| Formula | Symmetry | Case | Theory | Remark | Result |
|---|---|---|---|---|---|
| amorphous InGaZnO4 | - | Zn atom (bonded to 4 O; 3.41 Å from the defect) at interstitial H (charge -1; as a hydroxyl; nearest metals Ga at 2.2 Å, Zn at 2.3 Å, Ga at 2.7 Å, Ga at 2.7 Å and In at 3.0 Å) | LAK on r²SCAN geometries | such values missed their lab check; a learned potential made the glass; metals trap two of the electrons, and in HSE06 such forms are almost never as stable as charge +1; the sign means little, as η is near 1 | ⁶⁷Zn C_Q -25.0 MHz |
| Ru$_2$Al$_3$ | I4/mmm | Al vacancy defect (VAl), Wyckoff position 2a of Al | PBEsol + dilute-defect thermodynamics | not checked against measurements | low-T effective defect formation energy, E$_f$^eff, for the on-stoichiometry crystal 3.71 eV |
| WF$_6$ on pristine TiN(111) with an outermost Ti layer | - | coverage 1.08 per nm², reacted: split into WF4 (on Ti) and 2 × F (on Ti), 2 W-F bonds opened | rev-vdW-DF2 | the same calculation in r2SCAN+rVV10 missed its lab check; other products may be lower | ΔE$_{ads}$, reactive, from the gas phase (exothermic < 0) -7.09 eV |
| 2H-AlN | - | Si substituting for N (SiN), charge +1, spin 1, about Cs symmetry, nucleus: Al with 4 N at 1.86 to 1.93 Å, 4.7 Å from the atom with the most spin, mean of 2 alike | PBEsol on HSE06 geometries | the isotropic part lacks core polarization | isotropic component of the aluminum-27 hyperfine interaction 6.67 MHz; ²⁷Al dipolar hyperfine coupling b (A$_∥$ = a$_{iso}$ + 2b) 1.07 MHz |
| oxidative attack by peroxyacetic acid on the Ge–H bond of Ge(OH)$_3$-H in aqueous medium | - | stepwise oxidation mechanism, 3 additional explicit waters, etchant concentration 1 mol/L | PBE0-D3(BJ)/SMD//B3LYP-D4 | this method missed its lab check | complexation free energy at 25 °C (reactant complex minus separated reactants) 15.9 kJ mol⁻¹; relative Gibbs free energy of TS1 (Ge-O bond forming and 2 H transfers, 25 °C, separated reactants set to zero) 59.6 kJ mol⁻¹; ΔG of the adduct intermediate with respect to the separate reactants at 25 °C 42.4 kJ mol⁻¹; ΔG(TS2) vs. separated reactants (H–O forming, Ge–H and O–O breaking, 25 °C) 109.1 kJ mol⁻¹; ΔG(separated reactants → product complex) at 25 °C -364.3 kJ mol⁻¹ |
| amorphous In-Ga-Zn-O (In:Ga:Zn = 1:1:2) | - | O atom (neighbours Zn at 1.95 Å (which has 5 O), Zn at 1.99 Å (4 O), In at 2.10 Å (5 O), Zn at 2.12 Å (4 O)), quenched structure 3, no defects, broadening of 1 eV, energy axis shifted so the ZnO peak matches experiment | r²SCAN with half a core hole | not checked against measurements; a learned potential made the glass | cross section at the 1st of 2 maxima in the O K-edge NEXAFS spectrum 1.48 Mb; O K-edge absorption cross section at the 2nd of 2 peaks 0.53 Mb |
| gaseous Ni(dmap) | - | name: (1-dimethylamino-2-propoxo)nickel | binary-encounter-Bethe (BEB) theory on Hartree-Fock orbitals with an ωB97M-V threshold | not checked against measurements; Hartree-Fock's electronic state may differ from DFT's | Maxwellian electron-impact ionization rate coefficient at T$_e$ = 2 eV 1.1e-15 m³/s; Maxwellian electron-impact ionization rate coefficient at T$_e$ = 3 eV 5.3e-15 m³/s; Maxwellian electron-impact ionization rate coefficient at T$_e$ = 5 eV 2.6e-14 m³/s; Maxwellian electron-impact ionization rate coefficient at T$_e$ = 10 eV 1.2e-13 m³/s |
| single H atom inserted into amorphous Ti$_{42}$Si$_8$N$_{50}$ | - | one structural model, bottleneck (highest saddle) of the easiest percolating pathway, distances to Ti: 1.84, 2.00, 2.14 Å, zero-point energy neglected | RPBE on rescaled r²SCAN geometries | not checked against measurements; for H in metallic glasses such barriers are mostly above the measured ones; a learned potential made the glass | activation energy for permeation per atom relative to H$_2$ gas 1.42 eV; diffusion activation energy E$_D$ 1.93 eV |
| bare Ru(0001) surface | - | reaction butanal → C4H7O* + H* (by C-H scission), 1.01 nm² periodic slab, gas held at 10 Pa | transition-state theory on rev-vdW-DF2//r²SCAN+rVV10 | this method missed its lab check on sticking probabilities | Arrhenius activation energy for reaction from the adsorbed state (250 °C) 0.04 eV; log10 of the first-order rate constant for reaction of the adsorbed species, in s⁻¹, at 250 °C 12.6; log10 of the back-reaction rate constant in s⁻¹ at 250 °C 6.9; log10 γ (γ = reaction probability per collision) at 250 °C 0.0 |
| pre-reaction complex of the gas-phase protolysis SiH$_2$Cl$_2$ + HN(CH$_3$)$_2$ → SiHCl$_2$N(CH$_3$)$_2$ + H$_2$ | - | S = 0 | ωB97X-D3(BJ) | - | entropy difference ΔS vs. free reactants (298 K, 1 bar) -159.9 J/(mol K); Hirshfeld partial charge summed over the first reactant's atoms -0.26 e |
| amorphous In-Ga-Zn-O (In:Ga:Zn = 1:3:6) | - | In atom (neighbours O at 2.11, 2.11, 2.12, 2.20 and 2.24 Å; nearest metal Zn at 3.10 Å; 8.13 Å from the defect) at an O vacancy (charge +1; the missing O was bonded to 1 In and 2 Zn; nearest metals In at 2.0 Å, Zn at 2.5 Å, Zn at 2.9 Å, Zn at 2.9 Å and Zn at 3.0 Å) | HSE06 on r²SCAN geometries | not checked against measurements; a learned potential made the glass; it may ionize in a larger cell; this method's Ga and In couplings were 30 to 70% too small in two measured radicals; the isotropic part lacks core polarization; this form is never the stable one in HSE06 | isotropic hyperfine parameter a for In-115 28.6 MHz; ¹¹⁵In HFCC (smallest-magnitude principal component) 28.2 MHz; principal value of A(¹¹⁵In) with the second-largest magnitude 28.3 MHz; strongest principal hyperfine coupling to the indium-115 nucleus 29.2 MHz |
| the reaction Ta((CH3)3CN)(CH3NCH2)(N(CH3)2)2* → Ta((CH3)3CN)(N(CH3)2)2* + CH3NCH2* on Al-terminated Al3Ta(110) | - | - | r²SCAN+rVV10//rev-vdW-DF2 | the same calculation in rev-vdW-DF2 missed its lab check; the saddle has no imaginary mode on a rigid slab | transition-state energy relative to the adsorbed reactant 1.27 eV |
| Al(CH$_3$CH(CH$_2$)CH$_3$)2* + RhCl(CO)$_2$* → Al(CH$_3$CH(CH$_2$)CH$_3$)2Cl* + Rh(CO)$_2$* on the Al/Rh-terminated RhAl(110) surface | - | - | harmonic transition-state theory on rev-vdW-DF2 | this method missed its lab check on barriers | log₁₀(k$_1$/s⁻¹), forward step, per site with θ = 1 for each adsorbed reactant, T = 200 °C 7.9; log₁₀(k$_1$/s⁻¹), forward step, per site with θ = 1 for each adsorbed reactant, T = 300 °C 8.8; log₁₀(k$_1$/s⁻¹), forward step, per site with θ = 1 for each adsorbed reactant, T = 400 °C 9.3 |
| polar orthorhombic (Pca21) HfO2 with Nb on 3.12% of the cation sites and N on 1.56% of the anion sites | - | stress-free, one quasi-random Hf31NbO63N cell, uniform polarization reversal through the tetragonal structure | r²SCAN | the same calculation in r2SCAN+rVV10 missed its lab check; real films switch at far lower fields | intrinsic switching field from the maximum slope of the energy path, forward 19.1 MV/cm; intrinsic coercive field from the maximum slope of the switching path, backward 20.0 MV/cm |
| substitutional C on the Se site in freestanding 1T-ZrSe$_2$ monolayer | - | - | HSE06 | depends on the cell's size; a lower bound, as the guest's own compounds aren't counted; not checked against measurements | neutral formation energy, Zr-rich, with C from graphite 2.23 eV; neutral formation energy, Se-rich, with C from graphite 4.58 eV |
| NH$_2$/NH-terminated a-Si$_3$N$_4$ (4.3 NH$_2$ nm⁻², 4.3 NH nm⁻²) | - | etch step (*N)2SiF2 + HF(g) → (*N)SiF3 + *NH (HF breaking the Si-N back bond; once the site has reacted with 1 HF), attack on the 1.73 Å bond of the Si with pre-reaction bonds to F (1.59, 1.61 Å) and N (1.73, 1.75 Å), in a cell of 1.16 nm² | r²SCAN+rVV10 | one patch of a glass that a learned potential made; one site of one small amorphous model; the surface is metastable, as it has a lower form | zero-point energy term ΔZPE in the reaction barrier from the adsorbed state -0.03 eV; zero-point correction to the barrier measured from the separated reactants 0.04 eV; zero-point energy correction to the adsorption energy prior to reaction 0.07 eV |
| the gas-phase oxidative addition Pt(CH3)2(CO) + SiH4 → PtH(SiH3)(CH3)2(CO) | - | - | collision theory for hard spheres 5 Å across | not checked against measurements; no saddle was found, and the real rate may be far lower; may be far slower at low pressure | upper bound on log10(k$_∞$/cm³ molecule⁻¹ s⁻¹) at 100 °C -9.4; upper bound on log10(k$_∞$/cm³ molecule⁻¹ s⁻¹) at 200 °C -9.3; upper bound on log10(k$_∞$/cm³ molecule⁻¹ s⁻¹) at 300 °C -9.3; upper bound on log10(k$_∞$/cm³ molecule⁻¹ s⁻¹) at 400 °C -9.3 |
| (101) surface of α-cristobalite SiO$_2$ with 4.9 Q³ silanols/nm² | - | band of the umbrella of CH3 bonded to O (3 modes per cell) at the reacting site after the step O-H* + Hf(OMe)4 → O-Hf(OMe)3* + MeOH, lateral cell size 1.6 nm² | PBEsol | not checked against measurements; the product may have lower forms; rough, from few k-points | I$_{IR}$ per cell (in-plane, x + y) 4.5 km/mol |
| gas-phase reaction SiH3(NEtMe) → SiH2 + HNEtMe | - | - | transition-state theory on ωB97M(2)//PBE0-D3(BJ) | not checked against measurements | log10 of the first-order rate coefficient at the high-pressure limit, in s⁻¹, at 200 °C -17.8; log10 of the first-order rate coefficient at the high-pressure limit, in s⁻¹, at 300 °C -12.4; log10 of the first-order rate coefficient at the high-pressure limit, in s⁻¹, at 400 °C -8.5 |
| the aqueous cleavage of the Si-N bond of Si(OH)3-NHSiH3 (a cluster model of silicon nitride) by HF with H3PO4 | - | 3 further explicit waters, etchant at 1 mol/L, its parts already together, associative path | ωB97M-V/C-PCM//B3LYP-D4 | this method missed its lab check | complexation free energy at 25 °C (reactant complex minus separated reactants) 26.7 kJ mol⁻¹; activation free energy from the separated reactants to the first transition state (Si–F bond formation) at 25 °C 49.1 kJ mol⁻¹; ΔG of the adduct intermediate with respect to the separate reactants at 25 °C 2.7 kJ mol⁻¹; ΔG(separated reactants → product complex) at 25 °C -47.9 kJ mol⁻¹ |
| AlMe3 adsorbed on GaN(0001), with OH on three in four of the top Ga atoms and H2O on the rest | - | molecular adsorption, coverage 0.95 nm⁻² | ωB97M-V//r²SCAN+rVV10 | not checked against measurements; the slab has an unscreened polarization field; counts from the monomer, though the vapour can be largely dimers; the surface is metastable, as it has a lower form; at best metastable, as a reacted form is lower in r2SCAN+rVV10 | adsorption energy, defined as E(adsorbate/surface) − E(surface) − E(free adsorbate) -1.27 eV |
| MgAl2O4 spinel | Fd-3m | Ge on Al's site | r²SCAN with HSE06 band edges | this method missed its lab check on levels | zero-phonon line energy E$_{ZPL}$ for capture of a hole by the defect with charge -1 5.10 eV; relaxation energy for hole capture in charge state -1 1.55 eV; average phonon energy for hole capture in charge state -1 63 meV; lower-bound Huang-Rhys factor for capture of a hole by the defect with charge -1 24.5; classical NMP hole-capture barrier (initial charge state -1) 2.04 eV; emission linewidth at 300 K for hole capture by the -1 charge state 0.80 eV |
| H$_3$O⁺-assisted Si–O scission of Si(NH$_2$)$_2$(OH)-OSiH$_3$ (SiON cluster model) by HF in water | - | 3 more waters included explicitly, 1 mol dm⁻³ etchant with its components already associated, proceeds associatively | ωB97M-V/SMD//B3LYP-D4 | this method missed its lab check | E$_{elec}$(RC) rel. to isolated reactants -89.8 kJ mol⁻¹; ΔE$_{el}$(separated reactants → TS1, Si–F formation + 2 H transfers) -88.3 kJ mol⁻¹; electronic energy of the first intermediate (adduct) relative to the separated reactants -148.5 kJ mol⁻¹; ΔE(TS2, 2 H transfers) relative to separated reactants -137.5 kJ mol⁻¹; electronic energy ΔE of intermediate 2 (adduct) referenced to the free reactants -191.6 kJ mol⁻¹; electronic energy change from the separated reactants to the third transition state, in which a new Si–O bond is formed -170.2 kJ mol⁻¹ |
| H$_3$O⁺-mediated Si–O bond hydrolysis in Si(OH)$_3$–OSiF$_3$ (SiO$_2$ cluster model) in aqueous solution | - | extra explicit waters: 3, etchant: 1 M, mechanism: associative | ωB97M-V/SMD//B3LYP-D4 | this method missed its lab check; probably too high, as the hydronium must stay beside the bond | electronic part (gas phase) of the Gibbs activation barrier at 25 °C 21.6 kJ mol⁻¹; continuum solvation contribution to the Gibbs energy of activation at 25 °C 2.8 kJ mol⁻¹; contribution of the zero-point energy change to the free energy of activation at 25 °C 1.3 kJ mol⁻¹; thermal contribution to the activation enthalpy (excluding zero-point energy) at 25 °C -1.8 kJ mol⁻¹; entropic barrier −TΔS‡ at 25 °C 56.1 kJ mol⁻¹ |
| α-Al$_2$O$_3$ | - | Ir interstitial defect (Ir$_\text{i}$), net spin moment: 0 μB for charge +3, 1 μB for charge +2, metastable defect configuration for charge +3 | DD-r²SCAN | the same atoms are lower as another defect; such values missed their lab check | E$_{em}$ for electron capture at q = +3 (vertical, if radiative) 2.97 eV; optical ionization energy (vertical) for electron detrapping from charge +2 7.06 eV; vertical transition energy for radiative hole capture, initial charge state +2 3.09 eV; E$_{abs}$ for hole photoemission to the valence band from q = +3 (vertical) 7.18 eV |
| tetragonal (P42/nmc) HfO2 with Lu on 12.5% of the cation sites and Ta on 12.5% of the cation sites | - | stress-free, one quasi-random Hf24Lu4Ta4O64 cell | HSE06 on r²SCAN+rVV10 geometries | not checked against measurements | calculated bandgap energy (counting any defect levels) 5.39 eV |
| amorphous Ga2O3 | - | O atom (bonded to 3 Ga; 3.04 Å from the defect) at an O vacancy (charge 0; the missing O was bonded to 3 Ga; nearest metals Ga at 1.5 Å, Ga at 1.7 Å, Ga at 2.0 Å, Ga at 2.8 Å and Ga at 3.1 Å) | r²SCAN | not checked against measurements; a learned potential made the glass; with the core hole its sign may differ | initial-state O 1s core-level binding energy shift relative to the O average in the defect-free film 0.49 eV; O 1s binding energy shift in the initial-state approximation, relative to the same atom without the defect -0.05 eV |
| MnP-type NiSi | Pnma | F migration by the interstitial mechanism, path: the lowest for long-range travel along one line | RPBE | not checked against measurements | migration barrier E$_m$ 0.61 eV |
| HF$_2$⁻ attack on a GeH$_2$(SiH$_3$)-OH cluster representing SiGe with Ge–O bond rupture in aqueous medium | - | extra explicit waters: 3, etchant: 1 M, mechanism: associative | PBE0-D3(BJ)/SMD//B3LYP-D4 | this method missed its lab check; no saddle was found, so a constrained structure stands in for it | activation free energy from the separated reactants to the first transition state (Ge–F bond formation) at 25 °C 47.9 kJ mol⁻¹; Gibbs free energy of TS3 (Ge-O bond cleavage) relative to the separated reactants at 25 °C 34.0 kJ mol⁻¹ |
| gaseous Si(NSi2H6) | - | name: (disilylamido)silicon | ωB97M-V//ωB97X-D3(BJ) | not checked against measurements | ionisation energy (vertical) 6.54 eV; adiabatic ionization energy (AIE) 6.14 eV; VEA 0.47 eV; AEA 0.79 eV; vertical photodetachment energy of the anion 1.06 eV |
| single Rh adatom at an In-substituted A-type step of Rh(111), with every second edge atom replaced by In | - | - | transition-state theory on PBEsol | the same calculation in r2SCAN+rVV10 missed its lab check on barriers; the added element's arrangement is assumed; only a scale, as the barrier is under 3 kT | intralayer hop rate per path on the terrace, 400 °C 1.4e+11 s⁻¹ |
| (111) surface of iridium with 25% of its fcc hollows occupied by oxygen in a 2×2 superstructure | - | C atom (bonded to 2 F and C, and to O of the surface) of intact adsorbed hexafluorobutadiene, areal coverage of 0.98 per square nanometer | PBEsol ΔSCF on r²SCAN+rVV10 geometries | not checked against measurements; at best metastable, as a reacted form is lower; a bond of the surface opens | C 1s XPS chemical shift vs. C bonded to 2 F and C in C$_4$F$_6$ vapor with the adsorbate-free substrate's work function added -0.99 eV |